DFT results

| Formula | Case | Theory | Remark | Quadrupole coupling C_Q of ¹¹⁵In [MHz] | Field-gradient asymmetry η |
|---|---|---|---|---|---|
| low-density amorphous structure of InGaZnO4 at 5.24 grams per cubic centimetre | In atom (bonded to 5 O; 3.53 Å from the defect) at an O vacancy holding one H (charge +1; as H on metal; the missing O was bonded to 1 In, 1 Ga and 1 Zn; nearest metals Zn at 1.8 Å, In at 2.0 Å, Ga at 2.8 Å, Zn at 3.0 Å and Zn at 3.3 Å) | DFT-r2SCAN | such values missed their lab check, which had only other elements; a learned potential made the glass; the structure isn't a minimum in HSE06 | -137 | 0.82 |